Calculated properties

Q: What does diffusion Monte Carlo on cohesion (with LDA's fixed nodes, against r²SCAN+rVV10) give for trigonal Ca2SBr2 (space group P-3m1)?
A: The diffusion Monte Carlo correction to the cohesive energy is -0.16 eV per atom.

Task: estimate the r2SCAN result for the (111) surface of Co3Ni4Pt (space group P4/mmm).
Answer: surface energy 2.3 J/m²

Q: What does r²SCAN+rVV10 give for rhombohedral VSiSe3 (space group R-3)?
A: The cell volume per atom is 22 Å3/atom.

Q: What does r²SCAN+rVV10 give for triclinic MnCuLa2O6 (space group P-1)?
A: The density is 7.04 g/cm^3, the formation energy with respect to competing phases is -30 meV atom⁻¹ and the cohesive energy per atom is 6.09 eV per atom.